| Crystal | Symmetry | Method | Remark | Result |
|---|---|---|---|---|
| IrRh2Pt12 | I4/m | TPSS | - | reflectance at 589 nm 78.38 %; refractive index at 589 nm 2.046; extinction coefficient at 589 nm 5.346; refractive index at 193 nm 1.234; extinction coefficient at 193 nm 1.279 |
| CrRu8 | I4/mmm | GFN1-xTB (tight binding) | - | elastic constant C44 204.9 GPa; Poisson's ratio (Hill average) 0.216; longitudinal speed of sound in a polycrystal 6.056 km/s; transverse speed of sound in a polycrystal 3.647 km/s; elastic Debye temperature 501.4 K |
| orthorhombic ZrCuAl | Imma, #74 | EAM (force field) | - | shear modulus (Hill average) 33.23 GPa; Young's modulus (Hill average) 90.31 GPa; Poisson's ratio (Hill average) 0.359; longitudinal speed of sound in a polycrystal 4.964 km/s; transverse speed of sound in a polycrystal 2.329 km/s; elastic Debye temperature 307.1 K |
| Mn2V2O7 | C2/c | HSE06 | doubtful | mean electron effective mass 2.38 m_e |
| tetragonal Ta4AlPb | I422, #97 | r2SCAN | - | density of states within about 0.2 eV of the Fermi level 0.694 states/eV per atom |
| orthorhombic NbPd2 | Immm, #71 | LDA | - | density of states within about 0.2 eV of the Fermi level 0.627 states/eV per atom; mean Fermi velocity 5.405 10⁵ m/s |
| CuScSe2 | P3m1 | LDA | doubtful: it includes the strain energy of another functional's geometry | formation energy -1.1 eV/atom |
| BaSrGa2F10 | C2 | r2SCAN | - | mean electron effective mass 0.58 m_e |